crystal; space group; system; experiment; method; remark; result
β-AuSe; -; antimony at the selenium position (Sb_{Se}), 1/18 substitution; -; PBE+D3(BJ); doubtful; "a-axis length 7.515 Å; lattice parameter c 6.605 Å; lattice volume change on a per-atom basis -1.314 %"
GeHf5N8; Pm; carbon at the nitrogen position (C_{N}) (site 4 of 8), C doping level: 12.5%; -; PBEsol; -; "a-axis length 8.044 Å; lattice parameter b 3.522 Å; lattice parameter c 8.415 Å; average nearest-neighbor distance at the 3-coordinate dopant site 2.097 Å; lattice volume change on a per-atom basis 2.013 %"
SnSi5Ge6; P31m; phosphorus at the germanium position (P_{Ge}) (site 3 of 3), 1/18 substitution; -; PBE; -; "a-axis length 6.963 Å; lattice parameter c 6.558 Å; average nearest-neighbor distance at the 4-coordinate dopant site 2.458 Å; lattice volume change on a per-atom basis -0.365 %"
PbSnO2; P4/nmm; N substituting for O (next to 4 Pb), under +1.6% of biaxial strain in the (001) plane, 12.5% N; -; PBE+D3(BJ); -; "a-axis length 3.994 Å; lattice parameter c 9.574 Å; average nearest-neighbor distance at the 4-coordinate dopant site 2.290 Å; lattice volume change on a per-atom basis -0.898 %"
epsilon-FeSi-type NiSi; -; aluminum at the nickel position (Al_{Ni}), Al doping level: 6.25%; -; r²SCAN; -; "a-axis length 4.502 Å; average nearest-neighbor distance at the 7-coordinate dopant site 2.525 Å; lattice volume change on a per-atom basis 2.513 %"
Co2NiCu2Al5; P4mm; silicon at the aluminum position (Si_{Al}) (site 1 of 5), Si doping level: 10%; -; PBEsol; -; "a-axis length 2.849 Å; lattice parameter c 14.65 Å; average nearest-neighbor distance at the 14-coordinate dopant site 2.635 Å; lattice volume change on a per-atom basis -0.927 %"
Ge7Si3; Cm; -; -; PBEsol; -; "a-axis length 6.869 Å; lattice parameter b 3.966 Å; lattice parameter c 16.34 Å"
Ge2Si3; Cm; In substituting for Si (site 3 of 6), 1 in 18; -; PBEsol; -; "a-axis length 13.07 Å; lattice parameter b 3.928 Å; lattice parameter c 9.632 Å; average nearest-neighbor distance at the 4-coordinate dopant site 2.543 Å; lattice volume change on a per-atom basis 1.829 %"
BaTiS3; Pm; -; -; PBE; -; "a-axis length 4.894 Å; lattice parameter b 4.800 Å; lattice parameter c 4.894 Å"
SrI2; Pnma; bromine at the iodine position (Br_{I}) (3-fold site), 1/16 substitution; -; PBE; -; "a-axis length 12.59 Å; lattice parameter b 5.012 Å; lattice parameter c 8.470 Å; average nearest-neighbor distance at the 3-coordinate dopant site 3.136 Å; lattice volume change on a per-atom basis -0.850 %"
zinc blende InSb; -; -; a = 6.48 Å (cubic); PBE; -; a-axis length 6.637 Å
β-Si3N4; P63/m; -; a = 7.608, c = 2.911 Å (β); PBE; -; "a-axis length 7.663 Å; lattice parameter c 2.926 Å"